First-principles data

DFT-PBEsol run on AlPS₄ (I-4, No. 82) finished: electron effective mass m* = 0.72 m_0
r2SCAN+rVV10 run on BiTaAl₂O₈ (P2, No. 3) finished: electron effective mass m* = 0.64 m_0
DFT-PBE run on In₂Sc₂YN₅ (Imm2, No. 44), -1% uniaxial strain along [100] finished: electron effective mass m* = 0.28 m_0
GFN1-xTB (tight binding) run on B₄N₃P (R-3m, No. 166), +3% shear strain between [1-100] and [11-20] finished: electron effective mass m* = 1.03 m_0
DFT-PBE run on Sb₂AsPO₁₀ (C2, No. 5), -2.25% uniaxial strain along [001], other dimensions held finished: electron effective mass m* = 0.54 m_0
vdW-DF-cx run on calcite-type ScBO₃ (R-3c, No. 167) finished: electron effective mass m* = 1.51 m_0
PBE+D3(BJ) run on Bi₃SbTe₆ (R3m, No. 160), -1.6% biaxial strain in the (0001) plane (remark: doubtful: the gap is so narrow that the bands may be inverted) finished: electron effective mass m* = 0.09 m_0
DFT (LDA) run on MgSn₃O₄ (R3m, No. 160) (remark: doubtful) finished: electron effective mass m* = 0.81 m_0
DFT-PBEsol run on Pd₃Rb₂Te₄ (Fddd, No. 70) finished: electron effective mass m* = 0.49 m_0
GLLB-SC run on SiPCl (P1), +1.6% uniaxial strain along [001], other dimensions held (remark: doubtful) finished: electron effective mass m* = 0.98 m_0
DFT-PBE run on AuLiO (Fddd, No. 70) finished: electron effective mass m* = 1.38 m_0
BLYP run on La3YO6 (Pm), -0.5% biaxial strain in the (001) plane (remark: doubtful) finished: electron effective mass m* = 1.80 m_0
WC run on TaLaO₄ (P2/c, No. 13), -0.5% uniaxial strain along [001] finished: electron effective mass m* = 1.54 m_0
GFN1-xTB (tight binding) run on ordered Si₀.₅Ge₀.₅ (C2/c, No. 15) finished: electron effective mass m* = 0.31 m_0
DFT-PBE run on BAl₃PSbAs₂ (Amm2, No. 38) (remark: doubtful) finished: electron effective mass m* = 0.25 m_0
mBJ run on beta-NaFeO2-type MgSiN₂, +1.6% biaxial strain in the (001) plane finished: electron effective mass m* = 0.37 m_0
PBE+D3(BJ) run on Zn₃Cd₄BeTe₈ (Pm, No. 6), +2% biaxial strain in the (100) plane, other dimensions held finished: electron effective mass m* = 0.10 m_0
DFT-PBEsol run on ordered Ge₁.₅Si₁.₅N₄ (Pm, No. 6), +1.5% biaxial strain in the (001) plane finished: electron effective mass m* = 0.36 m_0
PBE+D3(BJ) run on MgSnO₂ (P2₁/m, No. 11), -1.5% biaxial strain in the (001) plane finished: electron effective mass m* = 0.61 m_0
DFT (r2SCAN) run on ordered PbS₀.₅Te₀.₅ (C2/m, No. 12) (remark: doubtful) finished: electron effective mass m* = 0.15 m_0
DFT-PBEsol run on Al₂ScB₂N₅ (R3m, No. 160) finished: electron effective mass m* = 2.05 m_0
WC run on ZnMg₆S₇ (R-3m, No. 166) finished: electron effective mass m* = 0.39 m_0
DFT-PBE run on ordered Mo₀.₅W₀.₅S₂, ultrathin sheet, +4.5% uniaxial strain in its plane, at right angles to a shortest lattice vector, other dimensions held finished: electron effective mass m* = 0.35 m_0
DFT-PBEsol run on ordered BaHf₀.₅Zr₀.₂₅Ti₀.₂₅O₃ (I4mm, No. 107), -1.5% uniaxial strain along [100], other dimensions held finished: electron effective mass m* = 0.65 m_0